Simulation summary

LDA gives HfMoS3Te (P3m1) (at 1 GPa) a D(E) averaged from about 0.2 eV below to about 0.2 eV above E<sub>F</sub> of 0.655 states/eV per atom.

HSE06 gives Ba<sub>3</sub>Sb<sub>2</sub>O<sub>8</sub> (R-3m, rhombohedral) (under biaxial strain of +1.2% in the (0001) plane) a lattice constant a of 6.180 angstrom, a c-axis length of 21.14 angstrom, a calculated density of 5.583 g/cm³, a nearest-neighbor distance averaged over all atoms of 2.038 angstrom, a shortest Sb–X distance (X in the first shell) of 1.860 angstrom and a longest Sb–X distance (X = first-shell neighbor) of 1.877 angstrom.

HSE03 predicts that IrPt<sub>3</sub>Rh<sub>4</sub> (R-3m, rhombohedral) has an atomic volume of 14.2 Å^3/atom.

r²SCAN+D3(BJ)-ATM gives Mg4SnSiO8 (I-4) a lowest zone-centre optic mode frequency (negative when imaginary) of 100.4 cm^-1, a one-third of the trace of the high-frequency dielectric tensor of 2.871, a mean long-wavelength refractive index of 1.694 and a refractive index difference n<sub>e</sub> − n<sub>o</sub> of 0.000.

PBEsol gives SrCaTe<sub>6</sub> (P-4, tetragonal) a Debye temperature Θ<sub>D</sub> from the average sound velocity of 189.5 K.

PET-OMAD-S (machine-learned potential) predicts that Ga<sub>5</sub>Al<sub>3</sub>Sb<sub>4</sub>As<sub>4</sub> (Amm2, orthorhombic) has a G<sub>VRH</sub> of 32.39 GPa, a polycrystalline Young's modulus (Hill) of 81.32 GPa, a highest zone-center phonon frequency of the computed cell of 338.6 cm^-1, an energy relative to the composition-weighted average of Ga<sub>5</sub>Al<sub>3</sub>Sb<sub>8</sub> and Ga<sub>5</sub>Al<sub>3</sub>As<sub>8</sub> in their Amm2 forms of 24.13 meV atom⁻¹, a ν<sub>VRH</sub> of 0.255 and a Vickers hardness predicted by an empirical model of 4.891 GPa.

LDA gives In3Ga5Se5S3 (P3m1) (remark: doubtful: it includes the strain energy of another functional's geometry) a formation enthalpy of -0.56 eV per atom.

As measured, unstrained In2O3 (bixbyite, Ia-3) has a band gap of 2.75 eV (indirect). PBE0 predicts that indium oxide (C2/m, monoclinic) (uniaxially strained by -3% along [100]) has a calculated energy band gap of 2.92 eV.

LDA predicts that Hf<sub>2</sub>Mn<sub>3</sub>Ga (R-3m, rhombohedral) has a formation enthalpy of -0.36 eV per atom.

PET-OMat-S (machine-learned potential) predicts that Lu<sub>6</sub>TeS<sub>12</sub> (R-3, rhombohedral) has an atomic volume of 22.8 Å^3/atom.

r²SCAN+SOC gives SrZn2Pd3 (P6/mmm) a formation enthalpy of -0.68 eV per atom.

EAM (force field) gives TaMo<sub>3</sub>Ni<sub>2</sub> (Fmm2, orthorhombic) a compression modulus of 248 GPa.

PET-OMat-S (machine-learned potential) predicts that Ti3AuZn2 (P4mm) has a compression modulus of 116 GPa.

r²SCAN predicts that K<sub>4</sub>GaI<sub>5</sub> (I4, tetragonal) (remark: without LO-TO splitting) has an ω<sub>max</sub>(Γ) of 116 cm^-1.

PBEsol predicts that Sc2InGa3N6 (Pm) has a G<sub>VRH</sub> of 114.9 GPa, a polycrystalline Young's modulus (Hill) of 291.2 GPa, a ν<sub>VRH</sub> of 0.268, a longitudinal acoustic velocity (polycrystalline average) of 7.438 km s⁻¹, an isotropic aggregate V<sub>S</sub> of 4.190 km s⁻¹ and a Debye temperature Θ<sub>D</sub> from the average sound velocity of 633.2 K.

PBEsol gives Sr<sub>2</sub>Sn (Fm-3m, cubic) a lowest zone-centre optic mode frequency (negative when imaginary) of 107.3 cm^-1.